Simulation summary

DFT (PBEsol) gives monoclinic (P21/c) ZrO2 with La on 3.12% of the cation sites, Al on 3.12% of the cation sites and compensating vacancies on 1.56% of the O sites (stress-free, one quasi-random Zr30LaAlO63 cell) (remark: not checked against measurements) a shortest edge of the pseudocubic cell of 5.133 Å, a middle edge of the pseudocubic cell of 5.197 Å and a longest edge of the pseudocubic cell of 5.310 Å. DFT-LDA gives zirconium-substituted tetragonal HfO<sub>2</sub> (P42/nmc) with a cation doping level of 25% and sequential dopant filling of adjacent cation layers parallel to (100) of the ferroelectric phase (stress-free, Hf24Zr8O64 cell) a shortest edge of the pseudocubic cell of 5.010 Å, a middle edge of the pseudocubic cell of 5.010 Å and a longest edge of the pseudocubic cell of 5.104 Å. DFT-LDA predicts that antipolar o-Hf<sub>0.5</sub>Zr<sub>0.5</sub>O<sub>2</sub> (Pbca) with 3.12% Ca cation substitution compensated by 1.56% vacancies on the O sublattice (clamped to the polar phase's (111) plane at -3% biaxial strain, in its own lowest orientation, one quasi-random Zr16Hf15CaO63 cell) (remark: not checked against measurements) has a shortest edge of the pseudocubic cell of 4.928 Å, a middle edge of the pseudocubic cell of 4.993 Å and a longest edge of the pseudocubic cell of 5.138 Å. DFT (PBEsol) gives gadolinium and tantalum co-doped ZrO<sub>2</sub>, antipolar orthorhombic phase (Pbca), at 6.25% and 6.25% of cation sites, respectively (stress-free, one quasi-random Zr28Gd2Ta2O64 cell) (remark: not checked against measurements) a shortest edge of the pseudocubic cell of 5.037 Å, a middle edge of the pseudocubic cell of 5.085 Å and a longest edge of the pseudocubic cell of 5.254 Å. DFT-LDA gives Ti-doped antipolar orthorhombic Pbca Hf<sub>0.5</sub>Zr<sub>0.5</sub>O<sub>2</sub> with 12.5% of the cation sites occupied by Ti (stress-free, one quasi-random Hf14Zr14Ti4O64 cell) (remark: not checked against measurements) a shortest edge of the pseudocubic cell of 4.926 Å, a middle edge of the pseudocubic cell of 4.984 Å and a longest edge of the pseudocubic cell of 5.159 Å. r²SCAN+rVV10 predicts that P21/c Hf<sub>0.5</sub>Zr<sub>0.5</sub>O<sub>2</sub> with 3.12% of the cations replaced by Sr, charge-balanced by O vacancies at 1.56% site concentration (clamped to the polar phase's (001) plane at -2% biaxial strain, in its own lowest orientation, one quasi-random Zr16Hf15SrO63 cell) (remark: not checked against measurements) has a shortest edge of the pseudocubic cell of 4.945 Å, a middle edge of the pseudocubic cell of 5.156 Å and a longest edge of the pseudocubic cell of 5.360 Å. HSE06 hybrid DFT predicts that Gd,Ti-codoped t-Hf<sub>0.5</sub>Zr<sub>0.5</sub>O<sub>2</sub> (P42/nmc) with 12.5% Gd and 6.25% Ti on the cation sublattice and 3.12% of O sites vacant for charge compensation (stress-free, one quasi-random Hf13Zr13Gd4Ti2O62 cell) (remark: not checked against measurements; the tetragonal cell is distorted, and is tetragonal only on average) has a shortest edge of the pseudocubic cell of 5.113 Å, a middle edge of the pseudocubic cell of 5.130 Å and a longest edge of the pseudocubic cell of 5.215 Å. r²SCAN+rVV10 gives (Y, W)-codoped t-Hf<sub>0.5</sub>Zr<sub>0.5</sub>O<sub>2</sub> (P42/nmc) with dopants on 12.5% and 6.25% of cation sites, respectively (stress-free, one quasi-random Hf13Zr13Y4W2O64 cell) (remark: not checked against measurements; the tetragonal cell is distorted, and is tetragonal only on average) a shortest edge of the pseudocubic cell of 5.079 Å, a middle edge of the pseudocubic cell of 5.127 Å and a longest edge of the pseudocubic cell of 5.263 Å. r2SCAN meta-GGA gives antipolar orthorhombic (Pbca) Hf0.5Zr0.5O2 with Ti on 6.25% of the cation sites (clamped to the polar phase's (111) plane at 0% biaxial strain, in its own lowest orientation, one quasi-random Hf15Zr15Ti2O64 cell) (remark: not checked against measurements) a shortest edge of the pseudocubic cell of 5.014 Å, a middle edge of the pseudocubic cell of 5.069 Å and a longest edge of the pseudocubic cell of 5.245 Å. DFT (PBEsol) predicts that m-phase Hf<sub>0.5</sub>Zr<sub>0.5</sub>O<sub>2</sub> (P21/c) with a tin content of 12.5% of all cations (stress-free, one quasi-random Hf14Zr14Sn4O64 cell) (remark: not checked against measurements) has a shortest edge of the pseudocubic cell of 5.114 Å, a middle edge of the pseudocubic cell of 5.181 Å and a longest edge of the pseudocubic cell of 5.299 Å. r2SCAN meta-GGA gives lanthanum and niobium co-doped Hf<sub>0.5</sub>Zr<sub>0.5</sub>O<sub>2</sub>, antipolar orthorhombic phase (Pbca), at 12.5% and 12.5% of cation sites, respectively (stress-free, one quasi-random Hf12Zr12La4Nb4O64 cell) (remark: not checked against measurements) a shortest edge of the pseudocubic cell of 5.093 Å, a middle edge of the pseudocubic cell of 5.151 Å and a longest edge of the pseudocubic cell of 5.292 Å. DFT-LDA gives tetragonal P42/nmc HfO<sub>2</sub> with Y substituting 12.5% of the cation sites and F substituting 6.25% of the anion sites (stress-free, one quasi-random Hf28Y4O60F4 cell) (remark: not checked against measurements; the tetragonal cell is distorted, and is tetragonal only on average) a shortest edge of the pseudocubic cell of 5.051 Å, a middle edge of the pseudocubic cell of 5.053 Å and a longest edge of the pseudocubic cell of 5.150 Å. DFT (PBEsol) predicts that P21/c Hf<sub>0.5</sub>Zr<sub>0.5</sub>O<sub>2</sub> with 6.25% of the cations replaced by Y, charge-balanced by O vacancies at 1.56% site concentration (clamped to the polar phase's (001) plane at +1% biaxial strain, in its own lowest orientation, one quasi-random Hf15Zr15Y2O63 cell) (remark: not checked against measurements) has a shortest edge of the pseudocubic cell of 5.100 Å, a middle edge of the pseudocubic cell of 5.264 Å and a longest edge of the pseudocubic cell of 5.306 Å. DFT (PBEsol) gives tetragonal (P42/nmc) HfO2 with Y on 6.25% of the cation sites and compensating vacancies on 1.56% of the O sites, with the dopants filling adjacent cation planes in turn, normal to the polar phase's b axis (stress-free, Hf30Y2O63 cell) (remark: the tetragonal cell is distorted, and is tetragonal only on average) a shortest edge of the pseudocubic cell of 5.074 Å, a middle edge of the pseudocubic cell of 5.080 Å and a longest edge of the pseudocubic cell of 5.154 Å. DFT (PBEsol) predicts that HfO<sub>2</sub> with the antipolar Pbca structure (clamped to the polar phase's (111) plane at 0% biaxial strain, in its own lowest orientation) (remark: not checked against measurements) has a shortest edge of the pseudocubic cell of 5.001 Å, a middle edge of the pseudocubic cell of 5.045 Å and a longest edge of the pseudocubic cell of 5.222 Å. DFT-LDA predicts that oxygen-deficient antipolar Pbca ZrO<sub>2</sub> with cation fractions of 6.25% Y and 3.12% Ge compensated by vacancies at 1.56% of the oxygen positions (stress-free, one quasi-random Zr29Y2GeO63 cell) (remark: not checked against measurements) has a shortest edge of the pseudocubic cell of 5.007 Å, a middle edge of the pseudocubic cell of 5.030 Å and a longest edge of the pseudocubic cell of 5.213 Å. DFT (PBEsol) gives polar orthorhombic (Pca21) Hf0.5Zr0.5O2 with Ce on 6.25% of the cation sites (clamped to the polar phase's (111) plane at -2% biaxial strain, in its own lowest orientation, one quasi-random Hf15Zr15Ce2O64 cell) (remark: not checked against measurements) a shortest edge of the pseudocubic cell of 5.039 Å, a middle edge of the pseudocubic cell of 5.055 Å and a longest edge of the pseudocubic cell of 5.208 Å. DFT (PBEsol) gives monoclinic (P21/c) Hf0.5Zr0.5O2 with Al on 6.25% of the cation sites, Gd on 6.25% of the cation sites and compensating vacancies on 3.12% of the O sites (stress-free, one quasi-random Hf14Zr14Al2Gd2O62 cell) (remark: not checked against measurements; a more distorted form of the stress-free monoclinic phase is lower) a shortest edge of the pseudocubic cell of 5.154 Å, a middle edge of the pseudocubic cell of 5.168 Å and a longest edge of the pseudocubic cell of 5.297 Å. r2SCAN meta-GGA gives 6.25 cat.% Al-doped tetragonal (P42/nmc) HfO<sub>2</sub> with charge-compensating vacancies on 1.56% of the oxygen sites and the dopants filling consecutive cation planes perpendicular to the c axis of the polar phase (stress-free, Hf30Al2O63 cell) (remark: not checked against measurements; the tetragonal cell is distorted, and is tetragonal only on average) a shortest edge of the pseudocubic cell of 5.053 Å, a middle edge of the pseudocubic cell of 5.076 Å and a longest edge of the pseudocubic cell of 5.172 Å. DFT (PBEsol) predicts that Ca-doped polar orthorhombic ZrO<sub>2</sub> (Pca2₁) with Ca on 3.12% of cation sites and charge-compensating vacancies on 1.56% of O sites (clamped to the polar phase's (001) plane at 0% biaxial strain, in its own lowest orientation, one quasi-random Zr31CaO63 cell) (remark: not checked against measurements) has a shortest edge of the pseudocubic cell of 5.055 Å, a middle edge of the pseudocubic cell of 5.090 Å and a longest edge of the pseudocubic cell of 5.259 Å. DFT (PBEsol) gives antipolar o-HfO<sub>2</sub> (Pbca) with 12.5% Y cation substitution compensated by 3.12% vacancies on the O sublattice (stress-free, one quasi-random Hf28Y4O62 cell) a shortest edge of the pseudocubic cell of 5.040 Å, a middle edge of the pseudocubic cell of 5.106 Å and a longest edge of the pseudocubic cell of 5.238 Å. DFT-LDA predicts that P21/c HfO<sub>2</sub> with 6.25% of the cations replaced by Sc, charge-balanced by O vacancies at 1.56% site concentration (clamped to the polar phase's (001) plane at -3% biaxial strain, in its own lowest orientation, one quasi-random Hf30Sc2O63 cell) (remark: not checked against measurements) has a shortest edge of the pseudocubic cell of 4.827 Å, a middle edge of the pseudocubic cell of 5.019 Å and a longest edge of the pseudocubic cell of 5.337 Å. r2SCAN meta-GGA gives tetragonal (P42/nmc) ZrO2 (clamped to the polar phase's (111) plane at 0% biaxial strain, in its own lowest orientation) (remark: not checked against measurements) a shortest edge of the pseudocubic cell of 5.091 Å, a middle edge of the pseudocubic cell of 5.093 Å and a longest edge of the pseudocubic cell of 5.235 Å. DFT (PBEsol) gives Ga-doped polar orthorhombic Hf<sub>0.5</sub>Zr<sub>0.5</sub>O<sub>2</sub> (Pca2₁) with Ga on 6.25% of cation sites and charge-compensating vacancies on 1.56% of O sites (clamped to the polar phase's (001) plane at +2% biaxial strain, in its own lowest orientation, one quasi-random Hf15Zr15Ga2O63 cell) (remark: not checked against measurements) a shortest edge of the pseudocubic cell of 4.965 Å, a middle edge of the pseudocubic cell of 5.123 Å and a longest edge of the pseudocubic cell of 5.340 Å.